Computed values

Crystal & Space group & Method & Lowest Γ-point phonon frequency excluding acoustic modes (imaginary reported as negative) [1/cm] \\
\hline
K2MgSiS4 & I-42m & HSE06 hybrid DFT & 74.03 \\